Simulation summary

With HSE, we obtain for Mn4CoPd2Ni (I4/mmm) a calculated energy band gap of 0.0 eV. Calculations on a Ba substitutional on Cs in Cs2TaBr2I4 (C2/m) (1 in 8) with HSE yield a ΔE_sub of -0.9 eV. With r2SCAN+SOC, we obtain for a neutral missing Pt atom in intermetallic Rh3PtAl4 (P4/mmm) (32-atom cell, from the pure elements) a defect formation enthalpy ΔH_f of 1.5 eV. With r²SCAN, we obtain for an In substitutional on Si in Ba2Pt5Si (barium platinum silicide) (I4mm) (1 in 4) an electronic density of states near the Fermi level (within about 0.4 eV) of 0.356 states/eV per atom. With EV93, we obtain for a sheet of HgVO3 (P-1) (1 layer) a m_e* of 1.67 mₑ. Calculations on BaCu2InSe2S2 (Fmm2) with MACE-MPA-0 (machine-learned potential) yield a mean atomic volume of 25 Å³ per atom. With vdW-DF3-opt2, we obtain for neutral antisite Ru on the Nb sublattice in NbRuGe (niobium ruthenium germanide) (P-6m2) (36-atom cell, from the pure elements) (remark: doubtful: it includes the strain energy of another functional's geometry) a defect formation enthalpy ΔH_f of 1.0 eV. Calculations on a neutral missing Sc atom (site 3 of 3) in YSc3In2N6 (yttrium scandium indium nitride) (C2) (36-atom cell) with mBEEF yield a net μ_spin per cell of 3 μB and a largest on-site spin moment of 0.372 μB.